First-principles data

Formula, Space group, System, Method, Remark, Result
Sr2ScTiO6, "C2/m, #12", "neutral native oxygen interstitial (O_i), 30-atom cell, from the pure elements", DFT-PBEsol, doubtful, formation energy 0.28 eV
Pt4NiCu5, "C2/m, #12", -, DFT-r2SCAN, doubtful: it includes the strain energy of another functional's geometry, ΔEf -0.14 eV per atom
L12 TiRh3(111), -, 11.0 Å film, DFT (LDA), -, N(E) within ~0.2 eV of EF 1.056 states/eV per atom
Sr2Cu3O5, Cmmm, "Li substituting for Cu (site 1 of 2), 1 in 12", PET-MAD-S 1.6 (machine-learned potential), -, energy of substitution -2.10 eV